{"formula": "La/Nb co-doped tetragonal ZrO₂ (P42/nmc) with 3.12% La and 3.12% Nb on the cation sites", "case": "no applied stress, one SQS realization with cell contents Zr₃₀LaNbO₆₄", "xc": "DFT-r2SCAN", "remark": "the same calculation in r2SCAN+rVV10 missed its lab check", "tr(ε^S)/3 (static, relative)": 57.7, "smallest eigenvalue of the static ε_r tensor at zero strain change": 18.9, "middle principal static relative permittivity at fixed strain": 72.7, "largest principal static dielectric constant at fixed strain": 81.6}
{"formula": "ZrO₂ in the polar orthorhombic Pca2_1 structure doped with Sn at 6.25% of cation sites and containing uncompensated O vacancies at 3.12% of O sites", "case": "no applied stress, one SQS realization with cell contents Zr₃₀Sn₂O₆₂", "xc": "r2SCAN+rVV10", "remark": "not checked against measurements", "tr(ε^S)/3 (static, relative)": 26.0, "direction-averaged optical permittivity": 5.23, "ε_a at fixed strain (static, long axis)": 22.2, "ε_b at fixed strain (static)": 27.4, "clamped static relative permittivity along the polar axis c": 28.5}
{"formula": "(001) superlattice composed of the perovskites SrTiO₃ and CaZrO₃", "case": "1 and 1 cation planes in turn, stress-free, space group Pc, pseudocubic axes a ≤ b, single domain at 0 K and fixed strain", "xc": "DFT-PBEsol", "remark": "the same calculation in r2SCAN+rVV10 missed its lab check; a very soft mode makes the permittivity uncertain normal to the layers; the cell is polar, so this may be a frozen ferroelectric's response; omits the quantum motion that keeps real SrTiO3 non-polar", "orientationally averaged static dielectric constant": 61.8, "zero-frequency relative permittivity along the layer normal": 83.5, "a-axis static dielectric constant": 50.8, "static permittivity in the b direction": 50.8, "static k value in the c direction": 83.7}
{"formula": "tetragonal (P42/nmc) HfO2 with Gd on 6.25% of the cation sites and compensating vacancies on 1.56% of the O sites", "case": "clamped to the polar phase's (111) plane at +2% biaxial strain, in its own lowest orientation, one quasi-random Hf30Gd2O63 cell", "xc": "DFT-PBEsol", "remark": "the same calculation in r2SCAN+rVV10 missed its lab check; the tetragonal cell is distorted, and is tetragonal only on average", "tr(ε^S)/3 (static, relative)": 28.0, "static ε_zz at fixed strain, z along the film normal and the fourfold axis at about 55° to z": 25.2, "smallest eigenvalue of the static ε_r tensor at zero strain change": 20.8, "middle principal static relative permittivity at fixed strain": 29.1, "largest principal static dielectric constant at fixed strain": 34.3}
{"formula": "tetragonal P42/nmc phase of HfO₂ with Gd (6.25% of cation sites) and Ce (3.12% of cation sites), charge-balanced by vacancies on 1.56% of the O sublattice", "case": "no applied stress, one SQS realization with cell contents Hf₂₉Gd₂CeO₆₃", "xc": "DFT-PBEsol", "remark": "the same calculation in r2SCAN+rVV10 missed its lab check; the tetragonal cell is distorted, and is tetragonal only on average; the cell is held, and may deform if free; linear only in small fields", "tr(ε^S)/3 (static, relative)": 37.6, "smallest eigenvalue of the static ε_r tensor at zero strain change": 23.4, "middle principal static relative permittivity at fixed strain": 39.0, "largest principal static dielectric constant at fixed strain": 50.2}
{"formula": "TiO₂:Ga (rutile, 2 Ga_Ti + 1 V_O in 8 f.u.)", "case": "most stable configuration found, (110)-oriented film coherently strained on RuO₂, P1 symmetry, axes of the ideal rutile cell with a ≤ b, monodomain, 0 K, fixed strain", "xc": "DFT (LDA)", "remark": "the same calculation in r2SCAN+rVV10 missed its lab check; for one orientation of the dopants; the cell is polar, so this may be a frozen ferroelectric's response; undoped rutile TiO2 comes out much too soft", "orientationally averaged static dielectric constant": 71.3, "static out-of-plane permittivity": 74.1, "a-axis static dielectric constant": 60.7, "static permittivity in the b direction": 83.1, "static k value in the c direction": 70.0}
{"formula": "Hf₀.₅Zr₀.₅O₂ with the monoclinic P21/c structure, Sc acceptors on 6.25% of the cation sublattice, O-site vacancies (1.56%) providing charge compensation", "case": "coherent with the (001) plane of the polar phase at +1% biaxial strain, in its own most stable orientation, one SQS supercell (Hf₁₅Zr₁₅Sc₂O₆₃)", "xc": "DFT-r2SCAN", "remark": "not checked against measurements", "tr(ε^S)/3 (static, relative)": 19.3, "ε_⊥ at constant strain (long axis ∥ film normal, twofold axis in the film plane)": 16.3, "direction-averaged optical permittivity": 4.68, "smallest eigenvalue of the static ε_r tensor at zero strain change": 16.0, "middle principal static relative permittivity at fixed strain": 20.9, "largest principal static dielectric constant at fixed strain": 21.0}
{"formula": "polar orthorhombic HfO₂ (space group 29) with a cation-site Ce fraction of 6.25%", "case": "no applied stress, one SQS realization with cell contents Hf₃₀Ce₂O₆₄", "xc": "DFT (LDA)", "tr(ε^S)/3 (static, relative)": 22.4, "ε_a at fixed strain (static, long axis)": 20.0, "ε_b at fixed strain (static)": 24.5, "clamped static relative permittivity along the polar axis c": 22.6}
{"formula": "polar Pca2₁ Hf₀.₅Zr₀.₅O₂ with cation-site Sc and anion-site F fractions of 6.25% and 3.12% respectively", "case": "no applied stress, one SQS realization with cell contents Hf₁₅Zr₁₅Sc₂O₆₂F₂", "xc": "r2SCAN+rVV10", "tr(ε^S)/3 (static, relative)": 22.2, "ε_a at fixed strain (static, long axis)": 19.6, "ε_b at fixed strain (static)": 23.5, "clamped static relative permittivity along the polar axis c": 23.6}
{"formula": "polar orthorhombic Hf₀.₅Zr₀.₅O₂ (space group 29) with cation-site Sb at 12.5% and compensating O vacancies on 3.12% of the O sublattice", "case": "no applied stress, one SQS realization with cell contents Hf₁₄Zr₁₄Sb₄O₆₂", "xc": "DFT (LDA)", "tr(ε^S)/3 (static, relative)": 26.1, "ε_a at fixed strain (static, long axis)": 22.7, "ε_b at fixed strain (static)": 27.5, "clamped static relative permittivity along the polar axis c": 28.1}
{"formula": "Lu-Nb co-doped m-HfO₂ (P21/c), 3.12 cat% Lu and 3.12 cat% Nb", "case": "no applied stress, one SQS realization with cell contents Hf₃₀LuNbO₆₄", "xc": "DFT (LDA)", "tr(ε^S)/3 (static, relative)": 17.8, "smallest eigenvalue of the static ε_r tensor at zero strain change": 14.4, "middle principal static relative permittivity at fixed strain": 18.5, "largest principal static dielectric constant at fixed strain": 20.5}
{"formula": "a (111) superlattice of rock-salt MgO and BeO", "case": "5 and 1 cation planes in turn, stress-free, space group C2/m, pseudocubic axes a ≤ b ≤ c, single domain at 0 K and fixed strain", "xc": "r2SCAN+rVV10 with PBEsol's Born charges and ε∞", "remark": "not checked against measurements; r2SCAN+rVV10 misses the rise in permittivity seen in real (Be,Mg)O films", "orientationally averaged static dielectric constant": 9.68, "zero-frequency relative permittivity along the layer normal": 8.76, "a-axis static dielectric constant": 9.08, "static permittivity in the b direction": 9.22, "static k value in the c direction": 10.7}
{"formula": "polar orthorhombic HfO₂ (space group 29) with cation-site Eu at 6.25% and compensating O vacancies on 1.56% of the O sublattice", "case": "no applied stress, one SQS realization with cell contents Hf₃₀Eu₂O₆₃", "xc": "DFT-HSE06", "tr(ε^S)/3 (static, relative)": 21.3, "ε_a at fixed strain (static, long axis)": 18.7, "ε_b at fixed strain (static)": 22.5, "clamped static relative permittivity along the polar axis c": 22.6}
{"formula": "rutile polymorph of TiO₂", "case": "(101) film at -3% biaxial strain, space group P21/c, the ideal rutile cell's axes, single domain at 0 K and fixed strain", "xc": "r2SCAN+rVV10 with PBEsol's Born charges and ε∞", "remark": "this method missed its lab check; undoped rutile TiO2 comes out much too soft", "orientationally averaged static dielectric constant": 188, "static out-of-plane permittivity": 289, "a-axis static dielectric constant": 192, "static permittivity in the b direction": 146, "static k value in the c direction": 225}
{"formula": "rutile TiO2", "case": "(101) film strained 25% of the way to the lattice of IrO2, space group P21/c, the ideal rutile cell's axes, single domain at 0 K and fixed strain", "xc": "DFT (LDA)", "remark": "the same calculation in r2SCAN+rVV10 missed its lab check; functionals disagree over twofold along one direction; undoped rutile TiO2 comes out much too soft", "orientationally averaged static dielectric constant": 229, "static out-of-plane permittivity": 286, "a-axis static dielectric constant": 198, "static permittivity in the b direction": 177, "static k value in the c direction": 313}
{"formula": "Ti-substituted ZrO₂ with the tetragonal P42/nmc structure and an Ti cation fraction of 6.25%", "case": "coherent with the (111) plane of the polar phase at +2% biaxial strain, in its own most stable orientation, one SQS supercell (Zr₃₀Ti₂O₆₄)", "xc": "DFT (LDA)", "remark": "the same calculation in r2SCAN+rVV10 missed its lab check; the tetragonal cell is distorted, and is tetragonal only on average", "tr(ε^S)/3 (static, relative)": 43.3, "static ε_zz at fixed strain, z along the film normal and the fourfold axis at about 55° to z": 30.4, "smallest eigenvalue of the static ε_r tensor at zero strain change": 20.4, "middle principal static relative permittivity at fixed strain": 37.7, "largest principal static dielectric constant at fixed strain": 71.7}